DFT results

Task: estimate the r2SCAN result for Cu2ZnGeTe4 (I-42m) (-4.5% uniaxial strain along [110]).
Answer: mean strain normal to the load axis 1.298 %

Q: What does r2SCAN give for tetragonal GeO₂ (uniaxial strain ε = +1.6% along [110])?
A: The mean strain normal to the load axis is -0.168 %.

Q: What does r2SCAN give for AgAuAl2O4 (P-6m2) (+2% uniaxial strain along [0001])?
A: The mean strain normal to the load axis is -0.365 %.

Task: estimate the r2SCAN result for T-NbYO₄ (uniaxial strain ε = -0.75% along [001]).
Answer: mean strain normal to the load axis 0.137 %

Task: estimate the r2SCAN result for hexagonal PdSrSb (P6̄m2) (uniaxial strain ε = +1% along [11̄00]).
Answer: mean strain normal to the load axis -0.361 %

Task: estimate the r2SCAN result for rhombohedral Al₄CdP₄Te (R3m) (uniaxial strain ε = -2% along [112̄0]).
Answer: mean strain normal to the load axis 0.491 %

Task: estimate the r2SCAN result for 2H-CuAlO2 (P63/mmc) (-1.5% uniaxial strain along [1-100]).
Answer: mean strain normal to the load axis 0.260 %

Task: estimate the HSE06 result for rhombohedral B₄PAsSb₂ (R3m) (uniaxial strain ε = -1% along [112̄0]).
Answer: mean strain normal to the load axis 0.138 %

Task: estimate the PBEsol result for TiSe (P63/mmc) (+0.5% uniaxial strain along [0001]).
Answer: mean strain normal to the load axis -0.177 %

Task: estimate the r2SCAN result for Sr2FeO2F2 (I4/mmm) (-3.6% uniaxial strain along [110]).
Answer: mean strain normal to the load axis 0.876 %

Q: What does r2SCAN give for rhombohedral Ga₂In₃P₃Sb₂ (R3m) (uniaxial strain ε = +1% along [11̄00])?
A: The mean strain normal to the load axis is -0.240 %.

Q: What does r2SCAN give for trigonal InSc₂N₃ (P3̄m1) (uniaxial strain ε = +0.5% along [0001])?
A: The mean strain normal to the load axis is -0.093 %.